With r2SCAN meta-GGA, we obtain for Nb2CrFe3 (space group P63/mmc, #194) (+1.2% uniaxial strain parallel to [0001]) (remark: doubtful) a total magnetic moment per atom of 0.95 μB per atom.